Calculated properties

We ran r2SCAN+rVV10 on β-domeykite (Cu$_3$As) (P6$_3$cm) and found that its net moment is 0.00 μB per atom. We ran r2SCAN on cubic Sm$_3$Ni$_3$Sb$_4$ (I$\bar{4}$3d) (remark: 4f moments left out) and found that its net moment is 0.00 μB per atom. We ran r2SCAN+rVV10 on NbO(AsO4) (P4/n) and found that its net moment is 0.00 μB per atom. When monoclinic AgCuTa$_2$O$_6$ (C2/m) is calculated with HSE06, the net moment is 0.00 μB per atom. We ran r2SCANh on trigonal BaMg$_2$Bi$_2$ (P$\bar{3}$m1) and found that its net moment is 0.00 μB per atom. When Ba5Ru2O9Cl2 (P63/mmc) is calculated with r2SCAN+rVV10, the net moment is 0.00 μB per atom. We ran r2SCAN on cubic ScIrTe (F$\bar{4}$3m) and found that its net moment is 0.00 μB per atom. When rhombohedral Zr$_3$TaN$_4$ (R$\bar{3}$m) is calculated with r2SCAN, the net moment is 0.00 μB per atom. When cubic UPt$_4$Au (F$\bar{4}$3m) is calculated with r2SCAN, the net moment is 0.00 μB per atom. We ran r2SCAN+U on triclinic Mg$_7$FeSi$_4$O$_{16}$ (P$\bar{1}$) (remark: the magnetic order is undecided) and found that its net moment is 0.14 μB per atom. We ran HSEsol on monoclinic NaLi$_6$Pb$_8$Cl$_{24}$ (C2) and found that its net moment is 0.00 μB per atom. When BaTaN2 (P4/nmm) is calculated with r2SCAN (remark: the magnetic order is undecided), the net moment is 0.10 μB per atom. We ran r2SCAN on monoclinic Ag$_3$Mg$_2$O$_2$(AsO$_4$) (Cm) and found that its net moment is 0.00 μB per atom. When monoclinic RuC$_2$O$_2$I$_2$ (C2/c) is calculated with r2SCAN+rVV10, the net moment is 0.00 μB per atom. We ran r2SCAN+rVV10 on Li2PbTeO6 (P312) and found that its net moment is 0.00 μB per atom. We ran r2SCAN on Ni7Ge3 (C2/m) and found that its net moment is 0.00 μB per atom.